DFT results

| compound | space group | method | average Bader volume per Rb atom [Å^3] | average Bader volume per Sb atom [Å^3] | average Bader volume per O atom [Å^3] | average Bader volume per Cl atom [Å^3] |
|---|---|---|---|---|---|---|
| orthorhombic Rb$_{5}$SbO$_{4}$Cl$_{2}$ | Amm2 | r2SCAN+rVV10 | 27.1 | 14.2 | 20.7 | 35.1 |